First-principles data

DFT (r2SCAN) run on tetragonal BaPt2In2 (space group P4/nmm) finished: Ba 5p orbital occupancy per atom = 5.9, EF-referenced center of mass of the occupied Ba 5p partial DOS = -13.54 eV, Pt 5d orbital occupancy per atom = 9.2, EF-referenced center of mass of the occupied Pt 5d partial DOS = -2.93 eV, In 5s orbital occupancy per atom = 1.3, EF-referenced center of mass of the occupied In 5s partial DOS = -5.64 eV
DFT (r2SCAN) run on orthorhombic CaYAuSe3 (space group Cmcm) finished: hole effective mass along the c axis = 0.45 m₀, hole effective mass along [100] = 0.93 m₀, mh* (∥ b) = 2.1 m₀
r2SCAN+rVV10 run on CaAgPaS4 (space group Imma) finished: E(VB) − E(VB−1) = 0.00 eV
DFT (r2SCAN) run on orthorhombic HgCdGeO4 (space group Cmcm) finished: energy above hull (E_hull) = 13 meV per atom, cohesive energy per atom = 3.67 eV per atom, theoretical density = 7.85 g/cm^3, formation energy E_f calculated with spin–orbit coupling (SOC) = -1.274 eV per atom